Calculated properties

r2SCAN run on K3Co4As4 (I-43m) finished: magnetic moment per atom = 0.00 μB/atom
PBEsol run on TiVSi4 (F222) finished: magnetic moment per atom = 0.00 μB/atom